Calculated properties

| Compound | Space group | Method | Average volume per atom [Å3/atom] |
|---|---|---|---|
| As5 Ga3 In2 | No. 119 | PET-MAD-S 1.6 (machine-learned potential) | 25 |